DFT results

| crystal | symmetry | system | method | remark | result |
|---|---|---|---|---|---|
| zinc-blende BAs | - | bismuth substituting for boron, charge 0, atom: B with 4 As at 2.04 to 2.08 Å, 3.6 Å from the defect | r2SCAN ΔSCF | such values missed their lab check, which had only other elements; one k-point can split like atoms by about 0.3 eV | B 1s binding energy shift with respect to the pristine bulk 0.14 eV; B 1s initial-state CLS vs. defect-free bulk 0.17 eV; final-state contribution to the B 1s core-level shift relative to the perfect crystal -0.03 eV |
| h-BN | P63/mmc | B on N's site next to Si on B's site, at the measured lattice, charge +1, atom: B with 2 B at 1.57 Å and 1 Si at 1.85 Å, part of the defect | r2SCAN ΔSCF | such values missed their lab check, which had only other elements; less sure, as charge may have moved towards the hole | B 1s binding energy shift with respect to the pristine bulk -2.54 eV; final-state contribution to the B 1s core-level shift relative to the perfect crystal -0.91 eV |